We ran rev-vdW-DF2 on PtCl₂(CO)₂ adsorbed on Si-terminated PtSi(011) (axes b < a < c) precovered with 15.8 Si per nm² (A = 1.58 nm²) (remark: the surface itself rearranges; an adsorbed state may be short-lived; the search may have missed a lower arrangement of the layer) and found that its minimum adsorbate–surface Pt–Si distance is 2.52 angstrom, its minimum adsorbate–surface C–Si distance is 1.92 angstrom, its minimum adsorbate–surface Cl–Si distance is 2.21 angstrom, its longest Pt-C bond length in the adsorbate is 2.05 angstrom, its longest C-O bond length in the adsorbate is 1.20 angstrom and its longest Pt-Cl bond length in the adsorbate is 2.66 angstrom.